Calculated properties

According to DFT-HSE06, polar orthorhombic (Pca21) ZrO2 with Tb on 18.8% of the cation sites and compensating vacancies on 4.69% of the O sites (stress-free, one quasi-random Zr26Tb6O61 cell) (remark: the polar phase is strongly distorted; a more distorted form of the stress-free polar phase is lower) has a mean static dielectric constant at fixed strain of 27.3, an εa at fixed strain (static, long axis) of 23.1, a b-axis static k value at fixed strain of 26.3 and a static dielectric tensor component ε33 at fixed strain, with 3 along the polar axis c of 32.4.

At the DFT-HSE06 level, a nearest-neighbor In_Sn–Al_Sn pair in rutile tin dioxide (charge -1, spin 1/2, about Cs symmetry, nucleus: In with 6 O at 2.11 to 2.31 Å, part of the defect, 2.31 Å from the atom with the most spin) (remark: the isotropic part lacks core polarization) shows a smallest-magnitude principal component of the indium-115 hyperfine interaction of -48.0 MHz, an A(¹¹⁵In) principal value (second largest in magnitude) of -48.6 MHz and a largest-magnitude principal value of the ¹¹⁵In hyperfine tensor of -54.5 MHz.

According to r2SCAN+rVV10, one O2 molecule on monolayer h-BN (free-standing) with a bicyclic 10-atom pore, one H on each of its 8 edge atoms (the relaxed defect's two sides differ, and one is called the upper, chemisorbed) (remark: bonds of the sheet break open; the molecule pulls one of the sheet's atoms from its place; one such state, which may not be the lowest) has a height of its centre of mass above the sheet's mid-plane of 1.19 Å, a lateral distance of the center of mass from the defect center of 1.58 Å, a molecular tilt angle relative to the sheet normal of 59 degrees, a net charge of the molecule from Bader analysis of -1.46 e, a shortest contact distance d_min from O in the molecule to B in the sheet of 1.40 Å and a shortest contact distance d_min from O in the molecule to H in the sheet of 0.98 Å.

At the harmonic transition-state theory on rev-vdW-DF2 level, the reaction CH3CH2CH2* → CH3CHCH2* + H* on Si/Ti-terminated C54-TiSi2(131) (axes a < b < c) (remark: this method missed its lab check on barriers) shows a lg(k_fwd/s⁻¹) at 200 °C of 8.6, a lg(k_fwd/s⁻¹) at 300 °C of 9.6, a lg(k_fwd/s⁻¹) at 400 °C of 10.3 and a 300 °C reverse rate constant per site at unit coverages, log10(k/s⁻¹) of 10.3.

At the r2SCAN+rVV10 level, one Ar atom in Hf2Si2O5N2 in non-crystalline form (at one cell's bottleneck, in a ring of 2 Hf, 4 Si, 2 N and 4 O atoms, centred 1.83 Å from the nearest atom of the undisturbed glass, closest contact Ar to O 2.43 Å) (remark: a learned potential made the glass) shows a length of the jump through the saddle point of 5.9 Å, a largest shift in position of a glass atom from before to after the hop of 0.6 Å, an energy barrier for that single jump from its higher-energy side at coarser settings of 1.60 eV and a hopping barrier for that one jump from its deeper minimum, using coarser settings of 2.90 eV.

According to DFT-r2SCAN, polar orthorhombic (Pca21) HfO2 with Mg on 6.25% of the cation sites and compensating vacancies on 3.12% of the O sites ((111) film at 0% biaxial strain, one quasi-random Hf30Mg2O62 cell, uniform polarization reversal with oxygen crossing the cation planes, through Pbcm) (remark: the same calculation in r2SCAN+rVV10 missed its lab check; real films switch at far lower fields) has a theoretical intrinsic coercivity from the steepest slope of the polarization-reversal path, forward of 22.5 MV/cm and a backward intrinsic coercive field (maximum-slope estimate from the switching path) of 18.3 MV/cm.

At the HISS level, Na interstitial defect near the interface between SiO2 and the underlying Si3N4 (site in a-Si3N4 at 4.4 Å from interface no. 2, coordinated by 4 N in the +1 state and by 4 N in the -1 state) (remark: one site in one model; the same calculation in HSE06 missed its lab check) shows a U_eff (q = 0) of -1.29 eV.

At the DFT-r2SCAN level, a nearest-neighbor Ta_Hf–N_O pair in ordered Hf0.5Zr0.5O2 (Pc) (atomically ordered alloy, global-minimum geometry for each charge state q) (remark: not checked against measurements) shows a relaxation volume ΔV_rel of the 0 charge state of -1.5 Å^3, a slope of the defect formation energy versus biaxial strain in the (001) plane (tensile positive) for charge state 0 of 35 meV/% and a slope of defect formation energy vs. axial tensile strain, uniaxial stress in the [100] direction, q = 0 of 9 meV/%.